Computed values

## H-terminated Si(110) (apart from the reaction site), band of the antisymmetric Ge-H stretch of GeH3 bonded to Si (one mode per cell) at the reacting site before the step GeH3* → GeH* + H2(g) (at two bonded surface atoms (Si-GeH3 and Si-H)), cell covering 1.3 square nanometres
PBEsol results
remark: not checked against measurements
out-of-plane IR intensity per cell: 0.0 km/mol